Computed values

Q: What does r2SCAN+U give for UCs3Br2Cl6 (#12)?
A: The me* (DOS) is 15 m0, the Nc at 300 K is 1.4e+21 cm^-3, the splitting between the lowest CB and the next like-spin CB is 0.00 eV, the energy of the opposite-spin conduction band minimum above the CBM is 0.45 eV, the mh* is 30 m0 and the m*_DOS,h is 20 m0.

Q: What does r2SCAN give for ZnAu3La2Ge4 (#115)?
A: The reflectance at 450 nm is 55 %, the reflectance at 550 nm is 56 %, the reflectance at 633 nm is 53 % and the reflectance at 650 nm is 53 %.